Simulation summary

## Ag4Au4Al [Cm], +1% biaxial strain in the (001) plane
HSE06 results
DOS near EF (about ±0.2 eV): 0.243 states/eV per atom
ΔE vs. the undeformed cell: 1.084 meV/atom
mean in-plane normal stress in the tension-positive convention: 0.923 GPa

## Lu3ScHfN4 [No. 8], +1.5% [010]/[100] shear strain
WC results
DOS near EF (about ±0.2 eV): 0.300 states/eV per atom

## Hf6AlGa [No. 187]
PBEsol results
DOS near EF (about ±0.2 eV): 0.771 states/eV per atom

## MnNi7 [No. 225], at a pressure of 4 GPa
r2SCAN results
DOS near EF (about ±0.2 eV): 0.884 states/eV per atom
spin polarization ratio near the Fermi energy: -68.87 %
maximum site-projected spin moment: 3.541 Bohr magnetons

## HfZr3Mo2Si4 [Amm2]
r2SCAN+SOC results
DOS near EF (about ±0.2 eV): 0.323 states/eV per atom

## Ge2TeSe6 [C2/m]
r2SCAN+rVV10 results
DOS near EF (about ±0.2 eV): 0.141 states/eV per atom

## Ta3NbW2Co2 [No. 25]
PBEsol results
DOS near EF (about ±0.2 eV): 0.918 states/eV per atom

## Li2MoF6 [No. 149]
OFR2 results
DOS near EF (about ±0.2 eV): 0.847 states/eV per atom
spin polarization ratio near the Fermi energy: 100 %
maximum site-projected spin moment: 1.699 Bohr magnetons

## In2B2NAs3 [No. 38], at a pressure of 9 GPa
MVS results
DOS near EF (about ±0.2 eV): 0.304 states/eV per atom

## SrPtSn2Ge [No. 107]
HISS results
DOS near EF (about ±0.2 eV): 0.205 states/eV per atom
polycrystalline shear modulus in the Voigt-Reuss-Hill approximation: 39.08 GPa
modulus of elasticity (Hill average): 100.6 GPa
elastic stiffness coefficient c11: 134.0 GPa
elastic stiffness coefficient c12: 38.07 GPa
elastic stiffness coefficient c13: 58.60 GPa

## MoCr3 [No. 63]
HLE17 results
DOS near EF (about ±0.2 eV): 0.901 states/eV per atom

## Pd2Te [No. 194]
r2SCAN results
DOS near EF (about ±0.2 eV): 0.592 states/eV per atom
polycrystalline shear modulus in the Voigt-Reuss-Hill approximation: 27.50 GPa
modulus of elasticity (Hill average): 76.57 GPa
elastic stiffness coefficient c11: 144.9 GPa
elastic stiffness coefficient c12: 112.8 GPa
elastic stiffness coefficient c13: 101.7 GPa

## Au2Pb5 [No. 166]
optB88-vdW results
DOS near EF (about ±0.2 eV): 0.542 states/eV per atom

## Ti4CrC2N3 [I4mm]
PBEsol results
remark: not the ground state
DOS near EF (about ±0.2 eV): 0.509 states/eV per atom
spin polarization ratio near the Fermi energy: 13.83 %
maximum site-projected spin moment: 0.884 Bohr magnetons

## Ta5Cr4 [No. 139], (110) biaxial strain, ε = -3%
AM05 results
DOS near EF (about ±0.2 eV): 0.790 states/eV per atom

## Ca2TaO3 [Immm], at 12 GPa
revTPSS results
DOS near EF (about ±0.2 eV): 0.354 states/eV per atom

## ScAu6Zn [P4/mmm]
LDA results
DOS near EF (about ±0.2 eV): 0.440 states/eV per atom

## Ta4Mo [No. 166]
SG4 results
DOS near EF (about ±0.2 eV): 1.059 states/eV per atom
polycrystalline shear modulus in the Voigt-Reuss-Hill approximation: 77.37 GPa
modulus of elasticity (Hill average): 207.9 GPa
elastic stiffness coefficient c11: 318.2 GPa
elastic stiffness coefficient c12: 179.6 GPa
elastic stiffness coefficient c13: 164.0 GPa

## Y3GaSe2 [No. 71]
optB86b-vdW results
DOS near EF (about ±0.2 eV): 0.239 states/eV per atom

## Cr2Pd3Ir3 [No. 69]
PBEsol results
DOS near EF (about ±0.2 eV): 1.086 states/eV per atom
spin polarization ratio near the Fermi energy: 43.22 %
polycrystalline shear modulus in the Voigt-Reuss-Hill approximation: 147.4 GPa
modulus of elasticity (Hill average): 374.0 GPa
maximum site-projected spin moment: 2.144 Bohr magnetons
VRH Poisson's ratio: 0.269

## D0a NbPt3, (001) biaxial strain, ε = +1%
r2SCAN results
DOS near EF (about ±0.2 eV): 0.559 states/eV per atom
ΔE vs. the undeformed cell: 4.167 meV/atom
mean in-plane normal stress in the tension-positive convention: 4.255 GPa

## Ti2SiGe [No. 47]
revTPSS results
DOS near EF (about ±0.2 eV): 0.585 states/eV per atom
average electron speed at the Fermi level: 3.679 10⁵ m/s

## Mg2ScZn [No. 139]
LDA results
DOS near EF (about ±0.2 eV): 0.468 states/eV per atom

## TiW4 [No. 87]
HISS results
DOS near EF (about ±0.2 eV): 0.453 states/eV per atom